Within DFT-HSE06, cubic CaSiO₃ perovskite (uniaxial strain ∥ [001]: -4.5%, transverse dimensions constant) is found to have a mean nearest-neighbour distance of 1.889 angstrom, a minimum distance from Si to its nearest neighbors of 1.705 angstrom and a longest center-to-vertex distance in the Si coordination polyhedron of 1.785 angstrom.

La₄Pd₃Rh (P1̄, triclinic) (+2% biaxial strain parallel to (001), zero out-of-plane strain) was studied in DFT-r2SCAN, where its mean nearest-neighbour distance equals 3.000 angstrom, its minimum distance from La to its nearest neighbors equals 2.959 angstrom and its longest center-to-vertex distance in the La coordination polyhedron equals 3.328 angstrom.

WO₂ (Pbcn, orthorhombic) (in the unit cell of TiO₂) was studied in DFT-r2SCAN, where its mean nearest-neighbour distance equals 1.964 angstrom and its avg. NN distance at the W site (6 neighbors) equals 1.994 angstrom.

NF (P-1) was studied in rev-vdW-DF2, where its mean nearest-neighbour distance equals 1.276 angstrom and its mean distance between the F site and its first-shell neighbors equals 1.441 angstrom.

TiNb₄C₄ (I4/m, tetragonal) (uniaxial strain ∥ [110]: +2%, transverse dimensions constant) was studied in DFT-r2SCAN, where its mean nearest-neighbour distance equals 2.101 angstrom, its minimum distance from C to its nearest neighbors equals 2.081 angstrom and its longest center-to-vertex distance in the C coordination polyhedron equals 2.372 angstrom.

Within DFT-PBEsol, Hf₃VCo₄ (P4/mmm, tetragonal) (+2% biaxial strain parallel to (001), zero out-of-plane strain) is found to have a mean nearest-neighbour distance of 2.666 angstrom, a minimum distance from V to its nearest neighbors of 2.583 angstrom and a longest center-to-vertex distance in the V coordination polyhedron of 2.583 angstrom.

Mo2Co2Al (Immm) (on the lattice of Ti2Co2Al) was studied in DFT-r2SCAN, where its mean nearest-neighbour distance equals 2.387 angstrom and its avg. NN distance at the Mo site (11 neighbors) equals 2.690 angstrom.

Within DFT-r2SCAN, Ru₆CoCu (Pm3̄, cubic) (in the unit cell of Ru₆CoAg) is found to have a mean nearest-neighbour distance of 2.481 angstrom and an avg. NN distance at the Cu site (12 neighbors) of 2.696 angstrom.

Within rev-vdW-DF2, SnGe₃Se₂Te₂ (Pm, monoclinic) (+4.5% shear deformation between [010] and [001]) is found to have a mean nearest-neighbour distance of 2.701 angstrom, a minimum distance from Ge to its nearest neighbors of 2.574 angstrom and a longest center-to-vertex distance in the Ge coordination polyhedron of 3.301 angstrom.

Within DFT-HSE06, fergusonite YNbO4 (C2/c) (+3.38% shear strain between [100] and [010]) is found to have a mean nearest-neighbour distance of 1.940 angstrom, a minimum distance from O to its nearest neighbors of 1.840 angstrom and a longest center-to-vertex distance in the O coordination polyhedron of 1.912 angstrom.

Within DFT-r2SCAN, MnIr₄CuAl₂ (P4/mmm, tetragonal) (in the unit cell of MnIr₄CuGa₂) is found to have a mean nearest-neighbour distance of 2.599 angstrom and an avg. NN distance at the Al site (8 neighbors) of 2.604 angstrom.

Within DFT-r2SCAN, Sc₂IrNi₂Pt (C2/c, monoclinic) (+3.38% shear deformation between [001] and [010]) is found to have a mean nearest-neighbour distance of 2.575 angstrom, a minimum distance from Ni to its nearest neighbors of 2.353 angstrom and a longest center-to-vertex distance in the Ni coordination polyhedron of 3.063 angstrom.

Within DFT-r2SCAN, CuSbS (Pmn2₁, orthorhombic) (in the unit cell of CuSbSe) is found to have a mean nearest-neighbour distance of 2.493 angstrom and an avg. NN distance at the S site (4 neighbors) of 2.502 angstrom.

Pt₁₀AlGaAs₂ (I4/mmm, tetragonal) (in the unit cell of Ni₁₀AlGaAs₂) was studied in DFT-r2SCAN, where its mean nearest-neighbour distance equals 2.357 angstrom and its mean distance between the Pt site and its first-shell neighbors equals 2.527 angstrom.

Within DFT-PBEsol, MnPdP (P6̄2m, hexagonal) (120° spin configuration) is found to have a mean nearest-neighbour distance of 2.368 angstrom.

MnV₂B₄ (Immm, orthorhombic) (in the unit cell of MnFe₂B₄) was studied in DFT-PBEsol, where its mean nearest-neighbour distance equals 1.877 angstrom and its avg. NN distance at the V site (7 neighbors) equals 2.149 angstrom.

La₂Mn₂CSi₂ (C2/m, monoclinic) (in the unit cell of La₂Mn₂CGe₂) was studied in DFT-PBEsol, where its mean nearest-neighbour distance equals 2.214 angstrom and its avg. NN distance at the Si site (3 neighbors) equals 2.315 angstrom.

Ag2ScAlS2Te2 (C2) (on the lattice of Ag2AlGaS2Te2) was studied in DFT-HSE06, where its mean nearest-neighbour distance equals 2.433 angstrom and its avg. NN distance at the Sc site (4 neighbors) equals 2.586 angstrom.

Within DFT-HSE06, Ge4SeTe3 (Cm) (+5.4% shear strain between [010] and [001]) is found to have a mean nearest-neighbour distance of 2.706 angstrom, a minimum distance from Te to its nearest neighbors of 2.779 angstrom and a longest center-to-vertex distance in the Te coordination polyhedron of 3.451 angstrom.

HfPt₃Si₄ (Pm, monoclinic) (in the unit cell of HfNi₃Si₄) was studied in DFT-PBEsol, where its mean nearest-neighbour distance equals 2.340 angstrom and its mean distance between the Pt site and its first-shell neighbors equals 2.422 angstrom.

Au (+1.2% uniaxial strain parallel to [110]) was studied in DFT-r2SCAN (remark: doubtful: the k-mesh, or the interpolation on it, may be too coarse), where its mean nearest-neighbour distance equals 2.909 angstrom, its minimum distance from Au to its nearest neighbors equals 2.909 angstrom and its mean transverse strain ε_trans equals -0.670 %.

Within rVV10, CH3F (P21/c) (at 4 GPa) is found to have a mean nearest-neighbour distance of 1.158 angstrom, a minimum distance from F to its nearest neighbors of 1.435 angstrom and a longest center-to-vertex distance in the F coordination polyhedron of 1.435 angstrom.

Within DFT-HSE06, theta-Al2O3 (C2/m) (+3.38% shear strain between [100] and [010]) is found to have a mean nearest-neighbour distance of 1.784 angstrom, a minimum distance from Al to its nearest neighbors of 1.751 angstrom and a longest center-to-vertex distance in the Al coordination polyhedron of 2.013 angstrom.

EuCo4P3 (P4/mmm) (+2% biaxial strain in the (001) plane, other dimensions held) was studied in DFT-PBEsol, where its mean nearest-neighbour distance equals 2.302 angstrom, its minimum distance from Co to its nearest neighbors equals 2.185 angstrom and its longest center-to-vertex distance in the Co coordination polyhedron equals 2.256 angstrom.

MoPt (Pmma, orthorhombic) (uniaxial strain ∥ [100]: +1%, transverse dimensions constant) was studied in DFT-r2SCAN, where its mean nearest-neighbour distance equals 2.729 angstrom, its minimum distance from Pt to its nearest neighbors equals 2.729 angstrom and its longest center-to-vertex distance in the Pt coordination polyhedron equals 2.830 angstrom.

V2GaB (P63/mmc) (on the lattice of V2GaC) was studied in DFT-r2SCAN, where its mean nearest-neighbour distance equals 2.195 angstrom and its avg. NN distance at the B site (6 neighbors) equals 2.045 angstrom.

ordered W₀.₃₇₅Mo₀.₆₂₅ (Imm2, orthorhombic) (in the unit cell of Nb₃Mo₅) was studied in DFT-r2SCAN, where its mean nearest-neighbour distance equals 2.771 angstrom and its avg. NN distance at the W site (14 neighbors) equals 2.957 angstrom.

Within DFT-r2SCAN, ordered Cu₄Sn₀.₅Ge₀.₅ (P422, tetragonal) (uniaxial strain ∥ [110]: +1%, transverse dimensions constant) is found to have a mean nearest-neighbour distance of 2.436 angstrom, a minimum distance from Cu to its nearest neighbors of 2.391 angstrom and a longest center-to-vertex distance in the Cu coordination polyhedron of 2.767 angstrom.

Within DFT-r2SCAN, NiPdIn₂ (Pmm2, orthorhombic) (+1% biaxial strain parallel to (001), zero out-of-plane strain) is found to have a mean nearest-neighbour distance of 2.740 angstrom, a minimum distance from Ni to its nearest neighbors of 2.678 angstrom and a longest center-to-vertex distance in the Ni coordination polyhedron of 3.246 angstrom.

ScCu₇O₁₂ (Im3̄, cubic) (+3% biaxial strain parallel to (110), zero out-of-plane strain) was studied in DFT-r2SCAN, where its mean nearest-neighbour distance equals 1.932 angstrom, its minimum distance from O to its nearest neighbors equals 1.868 angstrom and its longest center-to-vertex distance in the O coordination polyhedron equals 1.993 angstrom.

Within DFT-HSE06, SrTlO₆I (P312, trigonal) (remark: doubtful: two programs disagree under PBEsol) is found to have a mean nearest-neighbour distance of 1.991 angstrom.

Mo₂Co₃Si₄ (Imm2, orthorhombic) (+3.6% biaxial strain parallel to (001), zero out-of-plane strain) was studied in DFT-r2SCAN, where its mean nearest-neighbour distance equals 2.406 angstrom, its minimum distance from Mo to its nearest neighbors equals 2.408 angstrom and its longest center-to-vertex distance in the Mo coordination polyhedron equals 2.441 angstrom.